Simulation summary

MgPd2Ag (F-43m) / r2SCAN / energy of formation: -0.4 eV per atom
AuUSb₂ (P4/nmm), +2% biaxial strain in the (001) plane / PBEsol / density of states within about 0.4 eV of the Fermi level: 1.702 states/eV per atom / energy relative to the unstrained cell: 8.523 meV/atom / mean in-plane stress, positive in tension: 2.765 GPa
Bi₂SbGaS₆ (R3m) / LDA (remark: doubtful) / mean electron mass: 0.27 electron masses
Pd2CoIn (P4/mmm) / MS1 / density of states within about 0.2 eV of the Fermi level: 0.371 states/eV per atom / mean Fermi velocity: 4.932 10⁵ m/s / spin polarisation near the Fermi level: -43.25 % / largest spin moment on one atom: 1.903 μB
HgMgSeTe (Pmm2) / PET-MAD-S 1.6 (machine-learned potential) / shear modulus (Hill average): 10.84 GPa / Young's modulus (Hill average): 29.94 GPa / Poisson's ratio (Hill average): 0.381 / longitudinal speed of sound in a polycrystal: 3.134 km/s / transverse speed of sound in a polycrystal: 1.374 km/s / elastic Debye temperature: 146.7 K
Zn₄CdMgSe₆ (P3m1), -1.5% uniaxial strain along [1-100] / HSE06 / lattice constant a: 4.064 Å / lattice constant c: 20.28 Å / density: 4.940 g/cm³ / mean distance to the nearest neighbour: 2.484 Å / shortest distance from Mg to its first shell of neighbours: 2.530 Å / longest distance from Mg to its first shell of neighbours: 2.576 Å
SnZnCdMgS₄ (I4̄) / r2SCAN / volume: 25 Å³ per atom
Ga₄CuNi₅ (P4/mmm) / SOGGA / density of states within about 0.2 eV of the Fermi level: 0.469 states/eV per atom
TlAgNaPO₄ (I4̄) / MACE-MPA-0 (machine-learned potential) / bulk modulus: 54 GPa
V7Cr (I4/mmm) / PBEsol / density of states within about 0.2 eV of the Fermi level: 1.557 states/eV per atom
ordered Ge₀.₅Si₀.₅O₂ (I4₁md), -3% biaxial strain in the (001) plane / PET-OMAD-S (machine-learned potential) / volume: 8 Å³ per atom
PbBaNCl (Pmm2) / vdW-DF3-opt1 / volume: 27 Å³ per atom
PbAlTa₄ (I422) / LDA / density of states within about 0.2 eV of the Fermi level: 0.772 states/eV per atom
C₄H₆O₂ (P2₁/c) / HSE06+D3 / calculated smallest direct gap: 4.858 eV
AgAuCl₅ (C2/m) / HSE06 (remark: doubtful: it includes the strain energy of another functional's geometry) / energy of formation: -0.3 eV per atom
TaZr₃Si₂ (P3̄m1) / TPSS / density of states within about 0.2 eV of the Fermi level: 0.621 states/eV per atom
SrBaSbBr (R3m) / HSE06 / energy of formation: -1.7 eV per atom
C₁₆H₂₀S₂ (P1̄), at 2 GPa / rVV10 (remark: without LO-TO splitting) / top optical phonon: 3142 cm⁻¹
Mo2ReSnS8 (Amm2) / rVV10 / volume: 20 Å³ per atom
NiCoTa₄ (F222) / PBEsol / volume: 15 Å³ per atom
AlPt₆Cr (P4/mmm) / PBEsol / density of states within about 0.2 eV of the Fermi level: 1.096 states/eV per atom / spin polarisation near the Fermi level: 47.33 % / largest spin moment on one atom: 2.574 μB / magnetocrystalline anisotropy (positive for an easy axis): -0.055 meV/atom / magnetocrystalline anisotropy per volume (positive for an easy axis): -0.613 MJ/m³ / orbital moment of the most magnetic element: 0.131 μB
Sn₂FeC₆P₆ (P3̄1m) / r²SCAN+rVV10 / elastic Debye temperature: 235.2 K
L12 Cu₃Pd, -3% uniaxial strain along [111], other dimensions held / HSE06 / density of states within about 0.2 eV of the Fermi level: 0.247 states/eV per atom / mean Fermi velocity: 9.967 10⁵ m/s / energy relative to the unstrained cell: 9.556 meV/atom / uniaxial stress, positive in tension: -7.511 GPa
MoTa₂O₈ (Cmm2) / r2SCAN / hole mass (harmonic mean over directions): 2.373 m_e
Y4C3 (I-43d), at 3 GPa / evGW@r²SCAN / calculated band gap: 0.8 eV
Mg3HgTeSe3 (Ima2) / PBEsol / hole mass (harmonic mean over directions): 0.423 m_e / energy relative to the R3m order: 2.598 meV/atom
BiTlLiK (R3m) / PBEsol / volume: 32 Å³ per atom
Hf₃Nb₃GeSi₂ (P6̄2m) / PBEsol / density of states within about 0.2 eV of the Fermi level: 0.515 states/eV per atom
Ti₈AsP₃Sb₄ (I4/mmm) / r2SCAN / density: 5.655 g/cm³ / mean distance to the nearest neighbour: 2.575 Å / lattice constant a: 7.536 Å / lattice constant c: 10.73 Å / mean distance from the Ti site to its 6 nearest neighbours: 2.676 Å
Hf2TaRu (P4/mmm) / MACE-MPA-0 (machine-learned potential) / energy of formation: -0.3 eV per atom
Al₃Zn₃Ta₂ (Pmmm) / r2SCAN / density of states within about 0.2 eV of the Fermi level: 0.290 states/eV per atom
SnAu₂Sb (P4/mmm), -0.8% uniaxial strain along [110] / MS-PBEl / density of states within about 0.2 eV of the Fermi level: 0.428 states/eV per atom / mean Fermi velocity: 11.89 10⁵ m/s / energy relative to the unstrained cell: 0.849 meV/atom / uniaxial stress, positive in tension: -1.508 GPa